Simulation summary

Al8P4SbAs3 in R3m; SevenNet-l3i5 (machine-learned potential); shear modulus (Hill average) 32.60 GPa; Young's modulus (Hill average) 84.23 GPa; elastic constant C11 119.9 GPa; elastic constant C12 47.91 GPa; elastic constant C13 38.20 GPa; elastic constant C33 119.3 GPa
LaAlGe (lanthanum aluminum germanide) in I41md, (110)-oriented surface, 7.6 Å thick; DFT-PBE; work function 3.53 eV
Ni2Cl3Br in C2/m, sheet, 2 layers; rev-vdW-DF2; calculated band gap 0.64 eV
SrCd2Sb2 in P-3m1; DFT-PBEsol (remark: doubtful); density of states within about 0.2 eV of the Fermi level 0.024 states/eV per atom
CrMnTe2 (110) surface in P4/mmm, 8.6 Å thick; DFT (LDA) (remark: doubtful: it includes the strain energy of another functional's geometry); surface energy 0.60 J/m²
Mg3ZnO4 in P4/mmm, F substituting for O (site 3 of 3), under +1.6% of biaxial strain in the (001) plane, 1 in 16; DFT-PBE; calculated widest gap near the Fermi level 1.702 eV; calculated gap between filled and empty levels 0.000 eV
In2AsSb in P3m1; optB88-vdW; volume 33.4 Å³ per atom
Ga3Al3Sb5P in Cm; PET-OMAD-S (machine-learned potential); longitudinal speed of sound in a polycrystal 4.385 km/s; transverse speed of sound in a polycrystal 2.455 km/s; elastic Debye temperature 270.5 K
NaLaTi2O6 in I-42m, (100) surface, 10.9 Å film; PBEsol+U; calculated band gap 2.81 eV
FeNiTlS2 in I-4m2, (100) surface, 5.5 Å film; DFT-PBEsol (remark: not the ground state); net magnetic moment 0.06 μB per atom
Cu (copper), thin (001)-oriented layer, around 7 Å in thickness; DFT-PBE; density of states within about 0.2 eV of the Fermi level 0.353 states/eV per atom
MgZn2Te3 in Imm2, Al substituting for Zn, 1 in 10; DFT-PBEsol; lattice constant a 4.400 Å; lattice constant b 13.16 Å; lattice constant c 6.235 Å; mean distance from the doped site to its 4 nearest neighbours 2.673 Å; change in volume per atom 1.496 %
K2MnTe2 in Ibam; DFT-PBE; formation energy -0.76 eV per atom
SnGe2S5O in P1; MACE-MPA-0+D3(BJ) (machine-learned potential); shear modulus (Hill average) 14.56 GPa; Young's modulus (Hill average) 37.54 GPa; highest zone-centre vibration of the computed cell 669.0 cm⁻¹; energy of mixing from SnGe2O6 and SnGe2S6 in the C2 structure 51.83 meV/atom; Poisson's ratio (Hill average) 0.289; longitudinal speed of sound in a polycrystal 3.715 km/s
LiPd7 in Fm-3m; DFT-PBEsol (remark: doubtful); density of states within about 0.4 eV of the Fermi level 1.138 states/eV per atom
WMoSe3Te in Pmn21, nanosheet, 2-layer slab; rev-vdW-DF2 (remark: doubtful); mean electron effective mass 0.55 electron masses
Fe2PtNi (110) surface in Pmmm, 4.2 Å thick; DFT (LDA); net magnetic moment 1.75 μB per atom
MgCdF4 (100) surface in Cmmm, 10.4 Å thick; DFT-PBEsol; surface energy 0.64 J/m²
SnSi2O6 in C2, In replacing Sn, 1 out of 4; DFT-PBEsol; net spin moment of the cell 0.999 μB; largest spin moment on one atom 0.125 μB
RbNaTiO3 in C2/c; LDA+U; mean electron effective mass 2.35 electron masses
rutile GeO2 in P42/mnm, neutral O vacancy, 24-atom cell, O-rich; PBE+D3; formation energy 4.33 eV
rock-salt NbC in Fm-3m, (001) surface, 6.7 Å film; DFT-PBEsol (remark: doubtful: it includes the strain energy of another functional's geometry); surface energy 1.81 J/m² [measured: NbC (Fm-3m): mean surface energy 2.35 J/m²]
wurtzite mercuric selenide (11-20) surface, 4.3 Å thick; DFT-PBEsol; surface energy 0.14 J/m²
ScInN2 in P4/mmm, neutral Sc-site vacancy, 32-atom simulation cell; DFT-PBE; mean outward shift of the defect site's first shell of neighbours 0.155 Å; largest shift of a host atom 0.167 Å